Crystal & Symmetry & Method & Result \\
\hline
RbK(O2)3 & C2/m & r2SCAN shifted to the HSE06 gap & onset of direct absorption at 10 per μm 1.40 eV; efficiency of an ideal solar cell 0.5 μm thick by direct absorption 31.7 % \\
Na3Sc2V3O12 & Ia-3d & r2SCAN shifted to the HSE06 gap & onset of direct absorption at 10 per μm 5.07 eV; direct absorption at 589 nm 0.00 per μm; efficiency of an ideal solar cell 0.5 μm thick by direct absorption 0.0 % \\
Cs2KGdI6 & Fm-3m & r2SCAN+rVV10 shifted to the HSE06 gap & onset of direct absorption at 10 per μm 5.15 eV; direct absorption at 589 nm 0.00 per μm; efficiency of an ideal solar cell 0.5 μm thick by direct absorption 0.0 % \\
K$_{3}$InF$_{6}$ & Pn$\bar{3}$, No. 201 & r2SCAN shifted to the HSE06 gap & onset of direct absorption at 10 per μm 8.37 eV; direct absorption at 589 nm 0.00 per μm; efficiency of an ideal solar cell 0.5 μm thick by direct absorption 0.0 % \\
Lu(BH$_{4}$)$_{3}$ & Fm$\bar{3}$c, No. 226 & r2SCAN shifted to the HSE06 gap & onset of direct absorption at 10 per μm 6.20 eV; direct absorption at 589 nm 0.00 per μm; efficiency of an ideal solar cell 0.5 μm thick by direct absorption 0.0 % \\
SrLaNiTaO6 & No. 216 & r2SCAN+U shifted to the HSE06 gap & onset of direct absorption at 10 per μm 5.68 eV; direct absorption at 589 nm 0.00 per μm; efficiency of an ideal solar cell 0.5 μm thick by direct absorption 0.0 % \\
K$_{2}$DyPuO$_{6}$ & Fm$\bar{3}$m, No. 225 & r2SCAN shifted to the HSE06 gap & onset of direct absorption at 10 per μm 3.22 eV; direct absorption at 589 nm 0.00 per μm; efficiency of an ideal solar cell 0.5 μm thick by direct absorption 2.8 % \\
BaPa$_{2}$N$_{4}$ & Fd$\bar{3}$m, No. 227 & r2SCAN shifted to the HSE06 gap+SOC & onset of direct absorption at 10 per μm 3.58 eV; direct absorption at 589 nm 0.00 per μm; efficiency of an ideal solar cell 0.5 μm thick by direct absorption 2.5 % \\
LaRhF$_{6}$ & Fm$\bar{3}$m, No. 225 & r2SCAN shifted to the HSE06 gap & onset of direct absorption at 10 per μm 6.54 eV; direct absorption at 589 nm 0.00 per μm; efficiency of an ideal solar cell 0.5 μm thick by direct absorption 0.0 % \\
NiTiAsO6 & P-31c & r2SCAN+U shifted to the HSE06 gap & onset of direct absorption at 10 per μm 0.81 eV; efficiency of an ideal solar cell 0.5 μm thick by direct absorption 23.3 % \\
silver hexafluoroantimonate & Fm$\bar{3}$m, No. 225 & r2SCAN shifted to the HSE06 gap & onset of direct absorption at 10 per μm 4.93 eV; direct absorption at 589 nm 0.00 per μm; efficiency of an ideal solar cell 0.5 μm thick by direct absorption 0.3 % \\
Bi$_{3}$ReO$_{8}$ & I2$_{1}$3, No. 199 & r2SCAN shifted to the HSE06 gap & onset of direct absorption at 10 per μm 4.13 eV; direct absorption at 589 nm 0.00 per μm; efficiency of an ideal solar cell 0.5 μm thick by direct absorption 0.1 % \\
Cs$_{2}$NaRhCl$_{6}$ & Fm$\bar{3}$m, No. 225 & r2SCAN+rVV10 shifted to the HSE06 gap & onset of direct absorption at 10 per μm 4.56 eV; direct absorption at 589 nm 0.00 per μm; efficiency of an ideal solar cell 0.5 μm thick by direct absorption 1.3 % \\
Bi12SiO20 & I23 & r2SCAN shifted to the HSE06 gap & onset of direct absorption at 10 per μm 4.29 eV; direct absorption at 589 nm 0.00 per μm; efficiency of an ideal solar cell 0.5 μm thick by direct absorption 0.0 % \\
CaTeF$_{6}$ & Fm$\bar{3}$m, No. 225 & r2SCAN shifted to the HSE06 gap+SOC & onset of direct absorption at 10 per μm 5.46 eV; direct absorption at 589 nm 0.00 per μm; efficiency of an ideal solar cell 0.5 μm thick by direct absorption 0.0 % \\
cubic SrTcO$_{3}$ & - & r2SCAN shifted to the HSE06 gap & onset of direct absorption at 10 per μm 3.36 eV; direct absorption at 589 nm 0.00 per μm; efficiency of an ideal solar cell 0.5 μm thick by direct absorption 2.6 % \\